crystal  case  theory  remark  electric quadrupole coupling constant C_Q of the ²H nucleus [MHz]  EFG tensor asymmetry
amorphous InGaZnO4  H atom (neighbours Zn at 1.72 Å (which has 3 O), In at 1.91 Å (4 O); nearest O at 2.51 and 2.58 Å) at an O vacancy holding one H (charge -1; as H on metal; the missing O was bonded to 3 In and 1 Zn; nearest metals In at 2.1 Å, Zn at 2.3 Å, In at 2.5 Å, In at 2.8 Å and Ga at 3.0 Å)  HSE06 on r²SCAN geometries  such values missed their lab check, which had only other elements; a learned potential made the glass; it may ionize in a larger cell; metals trap two of the electrons, and in HSE06 such forms are almost never as stable as charge +1; includes a lasting rearrangement of the glass  0.049  0.55
amorphous In-Ga-Zn oxide (In:Ga:Zn = 10:1:1)  H atom (of a hydroxyl; nearest O at 0.971 and 2.51 Å; its O has In at 2.17 Å (which has 5 O), In at 2.20 Å (6 O), In at 2.31 Å (6 O)) at interstitial H (charge -1; as a hydroxyl; nearest metals In at 2.5 Å, In at 2.6 Å, In at 2.8 Å, In at 2.8 Å and Zn at 3.4 Å)  HSE06 on r²SCAN geometries  such values missed their lab check, which had only other elements; a learned potential made the glass; it may ionize in a larger cell; metals trap two of the electrons, and in HSE06 such forms are almost never as stable as charge +1  0.287  0.01